First-principles data

Within DFT (r2SCAN), N substituting for C (N(C)) (site 6 of 6) in C2SiTi [P3m1, no. 156] (on 1 of 24 sublattice sites) is found to have an energy of substitution of -2.3 eV.